crystal & case & theory & remark & result \\
\hline
the aqueous cleavage of the Y-O bond of Y(OH)2(H2O)-OSi(OH)3 (a cluster model of a silicate of Y) by HF & 3 further explicit waters, etchant at 1 mol/L, a path on which the metal first binds the new group & ωB97M-V/SMD//B3LYP-D4 & this method missed its lab check; includes the metal's uptake of water; the metal may hold too few waters; forms with a further bridge, which can be much lower, were left out & electronic energy of the intermediate (bond intact, new non-water ligand on the metal) relative to separated reactants -171.5 kJ/mol; second-step (Y–O bond scission) transition-state electronic energy relative to the reactants at infinite separation -135.2 kJ/mol \\
aqueous cleavage of the Si-O bond of Si-OH at a corner of the cube Si8O12, whose other corners bear H (a cluster model of SiO2) by water (helped by H3PO4) & 3 additional explicit water molecules, 1 M etchant, associative mechanism & ωB97M-V/SMD//B3LYP-D4 & this method missed its lab check; a structure keeps a stray imaginary mode & electronic energy ΔE of the addition intermediate referenced to the free reactants -5.2 kJ/mol \\
Zn-O bond-breaking step in the etching of In, Ga, Zn or Sn oxide (e.g. IGZO or ITO, modeled by the Zn(OH)(H$_2$O)$_2$-OIn(OH)$_2$(H$_2$O) cluster) by aqueous HF$_2$⁻ & 3 extra explicit H2O, [etchant] = 1 M, incoming ligand coordinates to the metal first & ωB97M-V/SMD//B3LYP-D4 & this method missed its lab check; includes the metal's uptake of water; the metal may hold too few waters; forms with a further bridge, which can be much lower, were left out & electronic energy of the intermediate (bond intact, new non-water ligand on the metal) relative to separated reactants -127.7 kJ/mol; second-step (Zn–O bond scission) transition-state electronic energy relative to the reactants at infinite separation -96.6 kJ/mol; E$_{elec}$(PC) rel. to isolated reactants -103.4 kJ/mol \\
breaking of the W-O bond in a cluster model of WO$_3$, WO$_2$(OH)-OWO$_2$OH, on reaction with H$_3$PO$_4$ in the aqueous phase & 3 extra explicit H2O, [etchant] = 1 M, incoming ligand coordinates to the metal first & ωB97M-V/SMD//B3LYP-D4 & this method missed its lab check; includes the metal's uptake of water; the metal may hold too few waters; forms with a further bridge, which can be much lower, were left out & electronic energy of the intermediate (bond intact, new non-water ligand on the metal) relative to separated reactants -138.1 kJ/mol; second-step (W–O bond scission) transition-state electronic energy relative to the reactants at infinite separation -89.7 kJ/mol; E$_{elec}$(PC) rel. to isolated reactants -100.9 kJ/mol \\
aqueous cleavage of the Ge-O bond of GeH(GeH3)2-OH (a cluster model of germanium) by F⁻ & 3 additional explicit water molecules, 1 M etchant, associative mechanism & ωB97M-V/SMD//B3LYP-D4 & this method missed its lab check & electronic energy ΔE of the addition intermediate referenced to the free reactants -22.3 kJ/mol; electronic energy at the second saddle point (breaking Ge···O bond, 2 transfers of H) with the separated reactants taken as zero 28.2 kJ/mol; E$_{elec}$(PC) rel. to isolated reactants 15.0 kJ/mol \\